HSE12s predicts that orthorhombic BaNCOI (space group #62) has a theoretical band gap of 5.64 eV.
HSE predicts that trigonal Rb$_{2}$NaRhCl$_{6}$ (space group #164) has a theoretical band gap of 3.61 eV.
HSE gives the point defect Te$_\text{P}$ in orthorhombic ZnSiPAs (space group #24) (1 in 8) a theoretical largest E$_{g}$ near the Fermi energy of 1.628 eV and a theoretical highest occupied to lowest unoccupied eigenvalue gap of 0.000 eV.
PET-OMat-S (machine-learned potential) gives orthorhombic CoPdPt$_{3}$Ni$_{4}$ (space group #42) an atomic volume of 13.1 Å³/atom.
r²SCAN gives the (100) surface of SrPdRuGe2 (space group I-4m2) (8.4 Å film) a nearest-neighbor distance averaged over all atoms of 2.542 Å, a slab thickness d between the centres of the outermost atoms of 7.162 Å and a shortest nearest-neighbor distance of 2.332 Å.
r²SCAN predicts that the (100) surface of Cs2PdTe2 (space group Immm) (8.1 Å film) has a surface energy γ of 0.45 J/m^2.
r²SCAN gives orthorhombic MgIrP (space group #62) an atomic volume of 14.8 Å³/atom.
GGA-PBEsol predicts that orthorhombic EuCu$_{2}$Ge$_{2}$ (space group #69) has an a of 5.810 Å, a b of 5.814 Å, a c lattice constant of 10.11 Å, a mass density of 8.251 g/cm³, a nearest-neighbor distance averaged over all atoms of 2.571 Å and an average distance between Cu and its 4 nearest neighbours of 2.423 Å.
PBEsol+DMFT predicts that a (0001) film of NbAu4 (about 12 Å thick ({111} on the underlying cubic axes), with Hg for the outermost Au) has a largest long-lived d-shell local moment in the paramagnetic state of 0.139 Bohr magnetons, a largest instantaneous d-shell magnetic moment of 1.754 Bohr magnetons and a quasiparticle mass enhancement of 1.081.
r²SCAN predicts that the point defect V$_\text{Cu}$ (q = 0) in tetragonal SrPtCuAs$_{2}$ (space group #129) (30-atom cell) has a mean outward displacement of first-shell atoms from the defect site of 0.102 Å and a greatest distance moved by any host atom of 0.135 Å.
HSE predicts that PtNiGa (space group P-1) has a theoretical band gap of 0.00 eV.
SevenNet-0 (machine-learned potential) predicts that the point defect V$_\text{Ni}$ (q = 0) (site 1 of 3) in hexagonal TiNi$_{7}$ (space group #187) (24-atom cell, Ni-rich) has a formation energy E$_{f}$ of 1.50 eV.
optB88-vdW predicts that the (11-20) surface of Hf2CN4 (space group P-3m1) (8.8 Å film) has a theoretical band gap of 1.94 eV.
GGA-PBEsol predicts that Sc7Si2Te2 (space group Imm2) has a D(E) averaged from about 0.4 eV below to about 0.4 eV above E$_{F}$ of 1.017 states/eV per atom.
HSE06+D3 predicts that a sheet of monoclinic WMoS$_{2}$Te$_{2}$ (space group #10) (1 layer) has a theoretical lowest direct band-gap energy E$_{dir}$ of 2.014 eV.
r2SCAN-L predicts that the point defect Cl$_\text{P}$ in tetragonal SrPdP (space group #109) (1 in 10) has a D(E) averaged from about 0.4 eV below to about 0.4 eV above E$_{F}$ of 0.423 states/eV per atom.